First-principles data

ZnCdGe2N4 [Pc]; HSE; energy of mixing ΔE_mix (reference states: ZnGeN2 and CdGeN2, both in space group Pna21) 16.30 meV per atom